First-principles data

Hg_Ga (next to 8 Ga and 4 La) in Ga6 La1 Sc1 (P4/mmm) (1-in-24 replacement) was studied in r2SCAN-L, where its DOS within ~0.4 eV of EF equals 0.449 states/eV per atom.
Within HSE06, SrW2O6 (C2/m) is found to have a computed E_gap of 2.57 eV.
Within r2SCAN+rVV10, Sb_Te (site 1 of 3) in ordered MoVS2.5Te1.5 (P3m1) (1-in-9 replacement) is found to have a length of lattice vector a of 3.298 Å, a lattice constant c of 26.00 Å, an average distance from the impurity site to the 3 nearest atoms of 2.783 Å and a per-atom volume change ΔV/V0 of -0.591 %.
As_Sb (3-fold site) in In1 Sb2 Se3 (P-3m1) (1-in-12 replacement) was studied in r2SCAN+D3(BJ), where its length of lattice vector a equals 4.029 Å, its lattice constant c equals 23.21 Å, its average distance from the impurity site to the 3 nearest atoms equals 2.669 Å and its per-atom volume change ΔV/V0 equals -1.016 %.
Within MACE-MPA-0 (machine-learned potential), a neutral Li interstitial in Cd2Hg3ZnSe6 (P3m1) (36-atom cell, from the pure elements) is found to have a formation energy of -0.86 eV.
Within r2SCAN, Li5 Na1 O6 (R32) (remark: doubtful: the cell and its end members may not have kept one structure) is found to have a LiO–NaO mixing energy (P-6m2 endmembers as reference) of 57.87 meV/atom.
The (100) surface of SnGe7C2 (I-4m2) (7.4 Å film) was studied in PBEsol, where its average nearest-neighbor distance ⟨dNN⟩ equals 2.222 Å, its height difference between the highest and lowest nuclei in the film equals 7.170 Å and its minimum atomic pair distance r_min equals 1.926 Å.
Within BLYP, a (110) film of Co3Pt2Al (about 8 Å thick ({110} on the underlying tetragonal axes)) is found to have a DOS within ~0.2 eV of EF of 1.314 states/eV per atom, a spin polarisation in the vicinity of the Fermi level of -55.91 % and a largest atomic spin magnetic moment of 1.946 Bohr magnetons.
Within vdW-DF-C09, Bi_Mg^× (10-fold site) in Au1 Bi2 Mg6 (P-62m) (27-atom supercell, elemental reference states) (remark: doubtful: it includes the strain energy of another functional's geometry) is found to have a formation energy of 1.23 eV.
Cd_Ag in Ag1 Ba1 F1 Te1 (P4/nmm) (25% Cd doping) was studied in DD-RSH-CAM (remark: doubtful: a missing or small moment may come from starting with too little spin, or none), where its computed width of the largest electronic gap close to EF equals 1.909 eV, its total spin magnetic moment of the cell equals 0.000 Bohr magnetons and its largest atomic spin magnetic moment equals 0.000 Bohr magnetons.
the O8 Si1 Sr1 V2 (10-10) surface (P-3) (slab thickness = 9.2 Å) was studied in PBEsol, where its surface energy γ equals 0.74 J m⁻².
Within MACE-MPA-0 (machine-learned potential), Ag4 Al1 Co2 Cu1 (P4mm) is found to have a bulk modulus B0 of 108 GPa.